Calculated properties

We ran HSE06 hybrid DFT on an O vacancy with Mg in place of Hf beside it near the interface of amorphous HfO2 on amorphous SiO2 (1.2 Å into the a-HfO2 from interface 1) (remark: one site in one model; the glass itself may hold the carrier; a nearby site is lower; a lower state of another sort isn't counted; this method missed its lab check) and found that its 0/-2 trap level above the valence band edge of amorphous HfO2 is 4.90 eV.
We ran TASK on O vacancy in the vicinity of the a-Al2O3/a-HfO2 interface (0.1 Å into the a-Al2O3 from interface 1) (remark: one site in one model; the defect moves or rebonds away from this site; a lower structure may be missing; the same calculation in HSE06 missed its lab check) and found that its +2/-1 trap level above the valence band edge of amorphous HfO2 is 4.59 eV.